{"formula": "zeta-niobia", "case": "strontium on the niobium site (Sr_Nb)", "xc": "HSE06", "closest strontium–oxygen distance, charge state +3 [angstrom]": 2.32, "Δr(Sr) from the lattice site, q = +3 [angstrom]": 0.38, "closest strontium–oxygen distance, charge state +1 [angstrom]": 2.33, "Δr(Sr) from the lattice site, q = +1 [angstrom]": 0.47, "closest strontium–oxygen distance, charge state 0 [angstrom]": 2.33, "Δr(Sr) from the lattice site, q = 0 [angstrom]": 0.39}